{"compound": "CeSn3S8", "space_group": "Pm-3m", "method": "r²SCAN", "remark": "doubtful: the cell and its end members may not have kept one structure", "E_mix (ref. CeS2 and SnS2, both Fm-3m) [meV per atom]": 17.63}